Simulation summary

r2SCAN meta-GGA predicts that Sc2TaIr9 [P4/mmm] has a mean atoms-in-molecules (AIM) basin volume for Sc of 8.7 Å3, a mean atoms-in-molecules (AIM) basin volume for Ta of 10.9 Å3 and a mean atoms-in-molecules (AIM) basin volume for Ir of 16.8 Å3.

HSE06 hybrid DFT gives triclinic zinc iron oxide (ZnFeO3) [P-1, No. 2] a size of the largest magnetic moment inside any iron atomic sphere of 3.27 μ_B.

HSE06 hybrid DFT gives Ti2Se9 [P-1] a computed energy band gap of 1.40 eV.

r2SCAN meta-GGA gives AgZn3(CO3)4 [C2] a per-atom electron population of the occupied Ag(4d) states of 9.5, a DOS-weighted average of E − E_VBM over occupied Ag 4d states of -2.40 eV, a per-atom electron population of the occupied Zn(3d) states of 10, a DOS-weighted average of E − E_VBM over occupied Zn 3d states of -4.33 eV, a per-atom electron population of the occupied C(2p) states of 1.4 and a DOS-weighted average of E − E_VBM over occupied C 2p states of -6.58 eV.

r2SCAN meta-GGA predicts that monoclinic potassium rhodium hafnium sulfide (KRhHfS3) [P21/m, No. 11] has a reflectance trough wavelength of 680 nm and a reflectance at the dip of 18 %.

r2SCAN shifted to the HSE06 gap gives rhombohedral sodium strontium tantalum oxide (NaSr3TaO6) [R-3c, No. 167] an ordinary refractive index at 589 nm of 1.92 and a refractive index at 589 nm for light polarized along c of 1.91.

r2SCAN+U predicts that orthorhombic strontium manganese gallium oxide (Sr2MnGaO5) [Fmmm, No. 69] has a nearest-neighbour Ga–O distance of 1.84 Å, a nearest-neighbour Mn–O distance of 1.90 Å and a nearest-neighbour Sr–O distance of 2.39 Å.

r2SCAN meta-GGA predicts that tetragonal hafnium niobium silver germanide (HfNbAg2Ge4) [P4mm, No. 99] has a computed energy band gap of 0.00 eV.

r2SCAN meta-GGA gives monoclinic lithium zinc fluoride (Li2ZnF4) [C2/m, No. 12] a magnitude of e²qQ/h at the Zn site of 9.36 MHz and a highest nuclear quadrupole resonance frequency of zinc of 2.70 MHz.

r2SCAN meta-GGA gives Sc2Cr4Co3C3 [C2/c] a mean atomic volume of 11.5 Å^3/atom.

r2SCAN meta-GGA gives orthorhombic SrF2 (strontium fluoride) [Pnma, No. 62] a mean atoms-in-molecules (AIM) basin volume for Sr of 15.8 Å3 and a mean atoms-in-molecules (AIM) basin volume for F of 14.1 Å3.

r2SCAN meta-GGA gives tetragonal lanthanum rhodium iridium silicide (La2RhIr3Si4) [P-4m2, No. 115] a per-atom electron population of the occupied Ir(5d) states of 8.0, a centroid of the occupied Ir 5d PDOS (E_F = 0) of -3.77 eV, a per-atom electron population of the occupied Si(3p) states of 2.7 and a centroid of the occupied Si 3p PDOS (E_F = 0) of -4.21 eV.

r2SCAN+U predicts that tetragonal Ba2Cu2O11Tb2Ti2 [P4/mmm, No. 123] has a magnitude of e²qQ/h at the Cu site of 52.6 MHz, a highest nuclear quadrupole resonance frequency of copper of 26.3 MHz, a main component V_zz of the EFG tensor at Ti of -4.33 ×10²¹ V/m², an EFG asymmetry parameter η at the Ti site of 0.00, a magnitude of e²qQ/h at the Ti site of 25.9 MHz and a highest nuclear quadrupole resonance frequency of titanium of 5.55 MHz.

HSE06 hybrid DFT gives Bi3FeO7 [P21] a computed min. direct gap of 1.48 eV.

r2SCAN meta-GGA gives HfZrCo2Ir2Zn2 [P-4m2] a density of states at the Fermi level with spin-orbit coupling of 0.33 per eV per atom and a cohesive energy E_c including the spin-orbit interaction of 5.08 eV/atom.

r2SCAN+rVV10 gives triclinic Cl9PRe [P-1, No. 2] an absolute local spin moment on Re including SOC of 1.69 μ_B.

r2SCAN meta-GGA gives monoclinic molybdenum nickel iridium nitride (Mo6Ni3IrN2) [P21, No. 4] a mean atoms-in-molecules (AIM) basin volume for Mo of 12.9 Å3, a mean atoms-in-molecules (AIM) basin volume for Ni of 12.0 Å3, a mean atoms-in-molecules (AIM) basin volume for Ir of 17.8 Å3 and a mean atoms-in-molecules (AIM) basin volume for N of 8.3 Å3.

r2SCAN meta-GGA gives CaRh2P2 [I4/mmm] a per-atom electron population of the occupied Rh(4d) states of 8.4, a centroid of the occupied Rh 4d PDOS (E_F = 0) of -3.46 eV, a per-atom electron population of the occupied P(3p) states of 3.7 and a centroid of the occupied P 3p PDOS (E_F = 0) of -5.25 eV.

r2SCAN meta-GGA gives cubic La-Mg-In compound LaMg2In [F-43m, No. 216] a ħω_p (intraband, unscreened) of 3.39 eV, an energy of the lowest-lying plasmon of 11.22 eV, an α_s (opaque sample) of 37 %, a luminous transmittance of a 10 nm thick film of 15 % and an average interband ε₂ between 800 and 2500 nm of 40.

r2SCAN meta-GGA predicts that tetragonal Sc-Rh-Au compound Sc5Rh4Au [P4/mmm, No. 123] has a perceptual lightness L* of 72, an a* value of 10, a CIELAB b* of 19 and a chroma (C*_ab) of 21.

r2SCAN meta-GGA predicts that V4Ru5Zn [P4/mmm] has a magnetic ordering temperature in the mean-field approximation of 176 K and a Θ_CW of 176 K.

r2SCAN+U gives orthorhombic magnesium cobalt palladium oxide (MgCoPdO4) [Imma, No. 74] a hull distance of 70 meV per atom and a ρ_calc of 5.43 g/cm^3.

r2SCAN meta-GGA predicts that cubic La-Co-Ga compound La12Co6Ga [Im-3, No. 204] has a Drude plasma frequency of 1.78 eV, an rms electron group velocity at E_F of 2.00 ×10⁵ m/s, a resistivity–mean free path product (ρλ) of 34.5 ×10⁻¹⁶ Ω m² and a spin polarisation of the current of 6 %.

HSE06 hybrid DFT gives cubic barium indium iridium oxide (Ba2InIrO6) [Fm-3m, No. 225] a size of the largest magnetic moment inside any iridium atomic sphere of 0.92 μ_B and a size of the largest magnetic moment inside any oxygen atomic sphere of 0.11 μ_B.